Formula, Symmetry, System, Method, Magnetic moment [μ_B/atom]
Mn1 Zn1, Pm-3m, "(110) in-plane biaxial strain of +2%, no out-of-plane cell relaxation", r²SCAN, 1.94
Ir1 Mo1 Se2 Te2, P2/m, -, GGA-PBE, 0.15